{"compound": "amorphous oxide of In and Ga in the atomic ratio 1:2", "system": "O atom (bonded to 1 In and 2 Ga; 2.79 Å from the defect) at an O vacancy (charge +2; the missing O was bonded to 3 Ga; nearest metals Ga at 2.0 Å, Ga at 2.1 Å, Ga at 2.2 Å, In at 3.2 Å and Ga at 3.7 Å)", "method": "LAK on r2SCAN geometries", "remark": "such values missed their lab check; a learned potential made the glass; includes a lasting rearrangement of the glass", "¹⁷O quadrupolar coupling constant C_Q [MHz]": 4.11}
{"compound": "reaction Ni(tmeda)* → Ni* + tmeda* on Si-terminated NiSi2(111) precovered with 5.2 Cl per nm²", "system": "1.15 nm² cell, tmeda: tetramethylethylenediamine", "method": "optB88-vdW//rev-vdW-DF2", "remark": "this method puts whole depositions too far uphill", "ΔrE for separately adsorbed species [eV]": 0.13}
{"compound": "Zr", "space_group": "P63/mmc", "system": "B trapped at a vacancy, B next to 6 Zr", "method": "r²SCAN", "d_min(B-Zr) [Å]": 2.29, "distance from B to the nearest occupied ideal Zr lattice site [Å]": 2.21, "distance from B to the nearest Zr vacancy [Å]": 3.9}
{"compound": "monoclinic ZrO₂", "space_group": "P2₁/c", "system": "Cl_O–Ga_Zr complex, charge -1, spin 1/2, on the O site with 3 Zr at a mean 2.09 Å, about C1 symmetry, nucleus: Zr with 6 O at 2.12 to 2.29 Å and 1 Cl at 2.51 Å, with the most spin", "method": "r2SCAN on HSE06 geometries", "remark": "hardly checked against measurements for such a metal; this charge is never the stable one; much of the isotropic part may be the PAW potential's error; the isotropic part is numerically unsure by about 3 MHz; the orbital term is left out, and may be large; the isotropic part lacks core polarization; in a test radical the isotropic part was over 25% off the all-electron value", "a_iso(⁹¹Zr) [MHz]": 44.8}
{"compound": "MgO", "space_group": "Fm-3m", "system": "Tc on Mg's site, charge +3, spin 1, about D4h symmetry, nucleus: O with 6 Mg at 2.08 to 2.14 Å, 3.6 Å from the atom with the most spin, mean of 8 alike", "method": "HSE06", "¹⁷O HFC principal value Aii (lowest in magnitude) [MHz]": 0.17, "¹⁷O principal hyperfine coupling constant (middle by magnitude) [MHz]": -0.24, "largest-magnitude principal value of the ¹⁷O hyperfine tensor [MHz]": -0.64, "core contribution to the ¹⁷O Fermi contact term [MHz]": -0.01}
{"compound": "Sn transport along the coincidence interface of Cu(111) with β-Si₃N₄(0001)", "system": "matched at 9:1 surface cells, rotated by 0°, Si3N4 strained by -0.3% and -0.3%", "method": "r²SCAN", "remark": "this method missed its lab check; an idealized interface", "activation energy for migration of the Sn–vacancy pair on Cu sites along [1̄01] [eV]": 1.40, "activation energy for migration of the Sn–vacancy pair on Cu sites along [12̄1] [eV]": 1.40}
{"compound": "antipolar orthorhombic (Pbca) HfO₂ doped with 6.25 cat.% Y, charge-compensated by oxygen vacancies on 1.56% of the O sites", "system": "clamped to the polar phase's (001) plane at -2% biaxial strain, in its own lowest orientation, one quasi-random Hf30Y2O63 cell", "method": "LDA", "remark": "not checked against measurements", "energy relative to the polar orthorhombic Pca2_1 film [meV per formula unit]": -38.7}
{"compound": "TiSi₂", "space_group": "Cmcm", "system": "migration of the silver interstitial, axes a < c < b", "method": "r²SCAN", "Bader charge of Ag in the lowest-energy configuration [e]": -1.70, "local magnetic moment on Ag in the most stable configuration [Bohr magnetons]": 0, "relaxation volume in the lowest-energy state [Å³]": 28.5, "shortest Ag-Si distance in the lowest-energy state [Å]": 2.26, "shortest Ag-Ti distance in the lowest-energy state [Å]": 2.80}
{"compound": "rhombohedral LaAlO₃", "space_group": "R3̄c", "system": "substitutional vanadium impurity at the aluminum site, net spin 1 μB at charge +1 and 2 μB at charge 0", "method": "HSE06", "offset ΔQ of the potential energy curve minima for charge states +1 and 0 [amu^½ Å]": 1.99, "largest atom displacement on changing charge state, +1/0 [Å]": 0.12}
{"compound": "amorphous oxide of In and Ga in the atomic ratio 1:5", "system": "Ga atom (bonded to 5 O; 2.76 Å from the defect) (the higher in coupling of 2 such) at interstitial H (charge -1; as a hydroxyl; nearest metals Ga at 2.6 Å, Ga at 2.6 Å, Ga at 2.8 Å, Ga at 2.8 Å and In at 3.0 Å)", "method": "HSE06 on r2SCAN geometries", "remark": "such values missed their lab check; a learned potential made the glass; the structure isn't a minimum in HSE06; metals trap two of the electrons, and in HSE06 such forms are almost never as stable as charge +1; includes a lasting rearrangement of the glass", "⁷¹Ga NMR quadrupolar coupling parameter C_Q [MHz]": 9.5}
{"compound": "amorphous In-Ga oxide (In:Ga = 1:1)", "system": "O atom (bonded to 2 In and 1 Ga; 2.52 Å from the defect) at an O vacancy holding one H (charge -1; as H on metal; the missing O was bonded to 3 In and 1 Ga; nearest metals Ga at 1.9 Å, In at 2.4 Å, In at 2.6 Å, In at 2.7 Å and In at 3.1 Å)", "method": "LAK on r2SCAN geometries", "remark": "such values missed their lab check; a learned potential made the glass; it may ionize in a larger cell; metals trap two of the electrons, and in HSE06 such forms are almost never as stable as charge +1; includes a lasting rearrangement of the glass", "¹⁷O quadrupolar coupling constant C_Q [MHz]": 3.95}
{"compound": "an O vacancy near the interface of amorphous Al2O3 on monolayer MoS2", "system": "5.2 Å into the amorphous Al2O3 from interface 1, at a site bonded to 3 Al, Fermi level at the VBM of monolayer MoS2, against O2 molecules", "method": "HSE06+D3(BJ)", "remark": "one site in one model; not checked against measurements", "E_f (q = 0) [eV]": 6.35}